Calculated properties

When an O atom (bonded to 2 Si at 1.59 to 1.66 Å with an angle of 150°; 2.5 Å from the defect's centre; 1.0 Å into the amorphous SiO2 from the Si0.75Ge0.25/SiO2 interface at the channel's upper face) at an O vacancy with added F (charge -1; 0.6 Å into the amorphous SiO2 from the Si0.75Ge0.25/SiO2 interface at the channel's upper face) in a stack of HfO2/SiO2 on Si0.75Ge0.25(001) strained to Si is calculated with r2SCAN ΔSCF on HSE06 geometries (remark: atoms' shifts narrowly missed their lab check; one small model of the interface; the alloy is an ordered stand-in), the O 1s core-level shift relative to the mean binding energy inside the defect-free amorphous SiO2 on the channel's upper face is -0.99 eV.

When an O vacancy with added N near the interface of amorphous HfO2 on amorphous In3GaZn2O8 (0.0 Å into the amorphous HfO2 from interface 2) is calculated with TASK (remark: one site in one model; a metastable level in HSE06; includes a wider rearrangement of the stack; the same calculation in HSE06 missed its lab check), the (+2/+1) charge transition level above the a-In3GaZn2O8 VBM is 1.37 eV.

When a Si dangling bond (backed by two N and one O) with Al in place of the Si near the interface of SiO2 on Si3N4 (0.7 angstroms inside the Si3N4 (amorphous) from interface 2) is calculated with HSE06 (remark: one site in one model; the glass itself may hold the carrier; includes a wider rearrangement of the stack; this method missed its lab check), the (0/-1) charge transition level above the a-Si3N4 VBM is 3.82 eV.

We ran HSE06 on the (In(Ga)–B(Ga)) defect complex in gallium(III) nitride (most stable geometry for each charge state) (remark: not checked against measurements) and found that its lowest principal elastic dipole moment at charge +1 and E_F = E_v (positive sign: defect expands the lattice) is -3.1 eV, its P_2 (principal elastic dipole components ordered P_1 ≤ P_2 ≤ P_3, positive = expansive), q = +1, E_F = E_VBM is -0.8 eV and its largest eigenvalue of the defect force-dipole tensor at charge +1, with the Fermi level at the valence band edge (positive when the defect expands the lattice) is 7.3 eV.

When the Si–N bond-breaking reaction between HF2⁻ and a cluster mimicking silicon nitride (Si(OH)3-NH2) under aqueous conditions (2 additional explicit H₂O, etchant at 1 mol L⁻¹, associative reaction path) is calculated with PBE0-D3(BJ)/SMD//B3LYP-D4 (remark: this method missed its lab check; ωB97M-V's Si-N barriers are far below those from measured etch rates), the free energy of activation ΔG_act (25 °C, max. rise from reactants or any prior minimum) is 39.5 kJ/mol and the base-10 logarithm of the per-bond Eyring rate in s⁻¹ at 25 °C and an etchant concentration of 1 mol L⁻¹ is 5.9.

We ran r2SCAN+rVV10 on the band of the symmetric C-H stretch of CH3 bonded to Si (2 modes per cell) at the reacting site after the step O-H* + SiMe3(OMe) → O-SiMe2(OMe)* + CH4 on (101)-oriented alpha-cristobalite SiO2 with 4.9 Q3 Si-OH surface sites per nm² (computational cell 1.6 nm² in area) (remark: the product may have lower forms) and found that its avg. bond length (stretching bonds) is 1.094 Å and its Cartesian harmonic force constant k coupling the two atoms along their bond is 30.1 eV/Å².

When a surface O atom (bonded to 3 Al, and to Al of the adsorbate; 1.2 Å below the adsorbate-free surface's top heavy atom) beside reacted AlMe3 (split into C2H6Al (on Al and O) and CH3 (on Al)) on hydroxylated α-Al2O3(1-102) substrate with 4.1 × 10¹⁴ terminal and 4.1 × 10¹⁴ bridging OH groups per cm² (adsorbed at a surface density of 0.82 × 10¹⁴ per cm²) is calculated with PBEsol ΔSCF on r2SCAN+rVV10 geometries (remark: its lab check passed, but had no case like this; other products may be lower), the O 1s core-level binding energy (CLBE, from the surface's pre-adsorption vacuum level, aligned to one measured peak) is 536.15 eV and the O 1s CLS relative to the substrate component is 0.28 eV.

We ran CCSD(T)//ωB97X-D3(BJ) on the gas-phase dissociative electron attachment e⁻ + In(iPr)2 → In(iPr) + iPr⁻ (remark: not checked against measurements) and found that its reaction threshold energy from thermochemistry at 0 K is 1.01 eV.

We ran LDA on r2SCAN+rVV10 geometries on a shorted capacitor of wurtzite Ga0.67Sc0.33N (0001) between B-ended ZrB2(0001) electrodes (8 cation planes thick, ordered alloy with zigzag chains of the rarer cation, AlB2-type ZrB2 strained to fit the film, abrupt single-domain model) (remark: the same calculation in r2SCAN+rVV10 missed its lab check; includes any change in the interface's bonding) and found that its change in the interfacial barrier E_C − E_F on ferroelectric switching (P away from minus toward the electrode) is -0.86 eV.

We ran r2SCAN on N on O's site next to a vacancy of O in bixbyite In2O3 (Ia-3) (net spin 1 μB at charge +2 and 0 μB at charge +1, in a metastable form at charge +2) (remark: one charge is never the lowest (negative U); such barriers missed their lab check, and real ones can be far lower) and found that its classical activation energy for electron capture at charge +2, from the CC diagram is 0.10 eV.

We ran rev-vdW-DF2 with HSE06 band edges on an Er(Nb) center in B-niobia (μ_i = μ_i(pure element) for every species) (remark: the guest's 4f shell is frozen; not checked against measurements) and found that its formation energy with the Fermi level at midgap is 1.02 eV and its preferred defect charge q with the electron chemical potential at mid-gap is -2 e.

We ran LDA on antipolar orthorhombic Pbca Hf0.25Zr0.75O2 with a calcium cation fraction of 6.25% and a compensating oxygen-vacancy concentration of 3.12% of O sites (cell and ions relaxed to zero stress, single Zr23Hf7Ca2O62 SQS cell) (remark: not checked against measurements) and found that its shortest edge length of the pseudo-cubic unit cell is 4.977 Å, its b_pc (a_pc ≤ b_pc ≤ c_pc) is 5.062 Å and its long-axis lattice parameter of the pseudocubic cell is 5.217 Å.

We ran r2SCAN on Al on Y's site next to Al on Y's site in cubic Y2O3 (Ia-3) (charge 0, on the Y site with 6 O at 2.25 to 2.33 Å and the Y site with 6 O at 2.28 Å) and found that its O Bader charge (one atom, 1.5 Å from the defect center) is -1.52 e, its O Bader charge (one atom, 1.7 Å from the defect center) is -1.55 e, its O Bader charge (one atom, 2.5 Å from the defect center) is -1.54 e, its O Bader charge (one atom, 2.7 Å from the defect center) is -1.56 e, its Y Bader charge (one atom, 2.7 Å from the defect center) is 2.21 e and its q_Bader(O) for one atom 2.8 Å from the defect center (lower of 2 distinct values at this distance) is -1.58 e.

When an O atom (bonded to 4 Zn; 3.22 Å from the defect) at interstitial H (charge +1; as a hydroxyl; nearest metals In at 2.5 Å, Zn at 2.5 Å, Zn at 2.6 Å, Zn at 2.8 Å and Zn at 2.8 Å) in amorphous In-Zn oxide (In:Zn = 1:5) is calculated with r2SCAN (remark: not checked against measurements; a learned potential made the glass; includes a lasting rearrangement of the glass; without the cell's charged background, about 0.2 eV higher per unit of positive charge; with the core hole its sign may differ), the initial-state O 1s core-level shift (CLS) from the mean O binding energy in the defect-free film is 0.26 eV and the initial-state O 1s core-level shift (CLS) from the same atom's binding energy in the pristine structure is 0.09 eV.

We ran PBEsol on diffusion of interstitial molybdenum in zircon (ZrSiO4) (path: the lowest for long-range travel along one line, charge +2) (remark: not checked against measurements) and found that its migration energy is 1.03 eV and its migration volume ΔV_m = ∂E_m/∂P is 2.4 Å³.

When a free-standing wire, 1.19 nm across and running along [0001], of Ni2Al3 (P-3m1) (40 atoms/cell, cell formula Al24Ni16) is calculated with RPBE on rescaled r2SCAN geometries, the N(E_F) is 0.521 states/(eV atom).